Calculated properties

Formula, Space group, System, Theory, Result
PtGaAl4, Fddd, "neutral Pt interstitial, 24-atom cell", HISS, "near-Fermi-level density of states (DOS, window half-width ≈ 0.4 eV) 0.159 states/eV per atom"
MgPt9Al2, P4/mmm, "Cd substituting for Al, 1 in 8", DFT-PBEsol, "near-Fermi-level density of states (DOS, window half-width ≈ 0.4 eV) 0.653 states/eV per atom"
orthorhombic Au6Sn3Bi, "Cmc21, orthorhombic", -, DFT (LDA), "near-Fermi-level density of states (DOS, window half-width ≈ 0.4 eV) 0.344 states/eV per atom"
orthorhombic Sc4ZnS2, "Cmcm, orthorhombic", "neutral Zn vacancy, 28-atom simulation cell", HLE17, "near-Fermi-level density of states (DOS, window half-width ≈ 0.4 eV) 0.903 states/eV per atom"
triclinic Ba3Au8Sn3, "P-1, triclinic", "substitutional As on the Sn site (5-fold site), 1/6 substitution", HISS, "near-Fermi-level density of states (DOS, window half-width ≈ 0.4 eV) 0.338 states/eV per atom"
orthorhombic Cr2Ir3B5, "Imm2, orthorhombic", -, DFT (LDA), "near-Fermi-level density of states (DOS, window half-width ≈ 0.4 eV) 0.508 states/eV per atom"
tetragonal TiTaNb2N4, "P4mm, tetragonal", "neutral Nb on the Ti site, 32-atom simulation cell", DFT-HSE06, "near-Fermi-level density of states (DOS, window half-width ≈ 0.4 eV) 0.351 states/eV per atom"
cubic BaTaO3, "Pm-3m, cubic", -, PBEsol+U, "near-Fermi-level density of states (DOS, window half-width ≈ 0.4 eV) 0.231 states/eV per atom"
trigonal CoIn8, "P31m, trigonal", -, v2-sregTM, "near-Fermi-level density of states (DOS, window half-width ≈ 0.4 eV) 0.503 states/eV per atom"
orthorhombic Mn2Al, "Fmmm, orthorhombic", -, SOGGA, "near-Fermi-level density of states (DOS, window half-width ≈ 0.4 eV) 0.797 states/eV per atom"
monoclinic Hf2ZrNi2Si3, "C2/m, monoclinic", "substitutional Ga on the Si site (next to 1 Hf, 3 Ni, 1 Si and 4 Zr), dopant: Ga, 16.7%", WC, "near-Fermi-level density of states (DOS, window half-width ≈ 0.4 eV) 0.603 states/eV per atom"
orthorhombic HfZr3, "Pmm2, orthorhombic", "neutral Zr vacancy (site 3 of 3), 32-atom simulation cell", HISS, "near-Fermi-level density of states (DOS, window half-width ≈ 0.4 eV) 0.601 states/eV per atom"
trigonal Hf2CoCu3Al2, "P3m1, trigonal", "neutral Cu vacancy (next to 3 Al, 1 Co, 3 Cu and 4 Hf), 32-atom simulation cell", r2SCAN+SOC, "near-Fermi-level density of states (DOS, window half-width ≈ 0.4 eV) 0.515 states/eV per atom"
CdPb3S4, Pm-3m, -, DFT-HSE06, "near-Fermi-level density of states (DOS, window half-width ≈ 0.4 eV) 0.057 states/eV per atom"
CrRh3Pt2, Cm, -, DFT-r2SCAN, "near-Fermi-level density of states (DOS, window half-width ≈ 0.4 eV) 1.262 states/eV per atom"
FeAl6, Cmcm, -, DFT-HSE06, "near-Fermi-level density of states (DOS, window half-width ≈ 0.4 eV) 0.249 states/eV per atom"
Mg2Sc2Zr, Fmmm, -, DFT-r2SCAN, "near-Fermi-level density of states (DOS, window half-width ≈ 0.4 eV) 0.822 states/eV per atom"
rhombohedral PtCoO2, "R-3m, rhombohedral", "substitutional vanadium on the Pt site, 1/7 substitution", DFT-r2SCAN, "near-Fermi-level density of states (DOS, window half-width ≈ 0.4 eV) 0.197 states/eV per atom; spin polarisation near the Fermi level 38.15 %; total spin moment m_s of the cell 2.342 Bohr magnetons; max. atomic spin moment m_s 1.762 Bohr magnetons"
tetragonal La2Au2Al, "P4/mbm, tetragonal", "neutral Au vacancy, 30-atom simulation cell", DFT-HSE06, "near-Fermi-level density of states (DOS, window half-width ≈ 0.4 eV) 0.625 states/eV per atom"
monoclinic Fe3Pd4Ni, "C2/m, monoclinic", "substitutional Co on the Fe site (next to 4 Fe and 8 Pd), 1/12 substitution", r2SCAN+rVV10, "near-Fermi-level density of states (DOS, window half-width ≈ 0.4 eV) 0.671 states/eV per atom; spin polarisation near the Fermi level -63.10 %; total spin moment m_s of the cell 46.77 Bohr magnetons; max. atomic spin moment m_s 3.482 Bohr magnetons"
LaPtBi, P63mc, "neutral La vacancy, 54-atom cell", SG4, "near-Fermi-level density of states (DOS, window half-width ≈ 0.4 eV) 0.312 states/eV per atom"
monoclinic WSn3S5Se3, "Cm, monoclinic", "substitutional P on the S site (site 1 of 3), 1/10 substitution", DFT-PBEsol, "near-Fermi-level density of states (DOS, window half-width ≈ 0.4 eV) 0.365 states/eV per atom"
rhombohedral Zr3C2, "R-3m, rhombohedral", "neutral H interstitial, 35-atom simulation cell", rev-vdW-DF2, "near-Fermi-level density of states (DOS, window half-width ≈ 0.4 eV) 0.528 states/eV per atom"
orthorhombic In2AlN2As, "Imm2, orthorhombic", "neutral F interstitial, 30-atom simulation cell", DFT-r2SCAN, "near-Fermi-level density of states (DOS, window half-width ≈ 0.4 eV) 0.086 states/eV per atom"
orthorhombic Pd2NiSe4, "Imma, orthorhombic", "neutral Ni on the Se site (next to 2 Ni and 2 Pd), 28-atom simulation cell", r2SCAN+rVV10, "near-Fermi-level density of states (DOS, window half-width ≈ 0.4 eV) 0.507 states/eV per atom"
orthorhombic TiW, "Pmmn, orthorhombic", "neutral Ti on the W site (next to 12 Ti and 2 W), 32-atom simulation cell", OFR2, "near-Fermi-level density of states (DOS, window half-width ≈ 0.4 eV) 1.222 states/eV per atom"
cubic WRu2Zn, "Fm-3m, cubic", -, DFT-HSE06, "near-Fermi-level density of states (DOS, window half-width ≈ 0.4 eV) 0.075 states/eV per atom"
tetragonal ScTi2Ga4, "I4/mmm, tetragonal", "neutral Ga vacancy, 28-atom simulation cell", DFT-HSE06, "near-Fermi-level density of states (DOS, window half-width ≈ 0.4 eV) 0.562 states/eV per atom"
ZrCo3B2, R-3m, "Ta substituting for Zr (site 1 of 2), 1 in 6", MS0, "near-Fermi-level density of states (DOS, window half-width ≈ 0.4 eV) 0.473 states/eV per atom"
orthorhombic Sc3P, "Pnma, orthorhombic", "substitutional Mg on the Sc site (3-fold site), 1/24 substitution", DFT-r2SCAN, "near-Fermi-level density of states (DOS, window half-width ≈ 0.4 eV) 0.899 states/eV per atom"
CaY2ZrAs4, P2/m, -, BEEF-vdW, "near-Fermi-level density of states (DOS, window half-width ≈ 0.4 eV) 0.176 states/eV per atom"
tetragonal RhNi2Al3, "P4/mmm, tetragonal", "substitutional Ag on the Ni site, 1/8 substitution", r2SCAN+rVV10, "near-Fermi-level density of states (DOS, window half-width ≈ 0.4 eV) 0.371 states/eV per atom"